First-principles data

LAK ΔSCF on r2SCAN geometries run on InGaZnO4 in the amorphous state, Ga atom (neighbours O at 1.85, 1.85 and 1.90 Å; H at 1.60 Å; nearest metal Zn at 3.05 Å; 1.6 Å from the defect) at an O vacancy holding one H (charge +1; as H on metal; the missing O was bonded to 1 Ga and 2 Zn; nearest metals Ga at 1.7 Å, Zn at 2.2 Å, Zn at 2.3 Å, Ga at 3.2 Å and Ga at 3.4 Å) (remark: not checked against measurements; a learned potential made the glass; without the cell's charged background, about 0.2 eV higher per unit of positive charge) finished: Ga 2p chemical shift in binding energy, referenced to the average of all Ga sites in the defect-free film = 0.03 eV